First-principles data

With r²SCAN, we obtain for CsN2 (cesium nitride) [I4/mmm, No. 139] a density of electronic states g(E) within roughly 0.2 eV on either side of the Fermi level of 0.647 states/eV per atom, an average electron speed at the Fermi level of 3.714 10⁵ m/s, a free-carrier plasma energy averaged over all directions of 3.387 eV, a Drude plasma frequency for light polarized in the basal plane of 2.913 eV, a free-carrier plasma energy in the c direction of 4.177 eV and a directionally averaged resistivity–mean free path product of 18.72 10⁻¹⁶ Ω m².
Calculations on hexagonal palladium monotelluride with r²SCAN yield a density of electronic states g(E) within roughly 0.2 eV on either side of the Fermi level of 0.491 states/eV per atom, an average electron speed at the Fermi level of 5.917 10⁵ m/s, a free-carrier plasma energy averaged over all directions of 5.673 eV, a Drude plasma frequency for light polarized in the basal plane of 5.087 eV, a free-carrier plasma energy in the c direction of 6.694 eV and a directionally averaged resistivity–mean free path product of 10.32 10⁻¹⁶ Ω m².
With DFT-LDA, we obtain for α-molybdenum diboride [P6/mmm, No. 191] (under 10 GPa pressure) a density of electronic states g(E) within roughly 0.2 eV on either side of the Fermi level of 0.467 states/eV per atom and an average electron speed at the Fermi level of 6.754 10⁵ m/s.
With AM05, we obtain for NbMo [Pm-3m] a density of electronic states g(E) within roughly 0.2 eV on either side of the Fermi level of 0.569 states/eV per atom.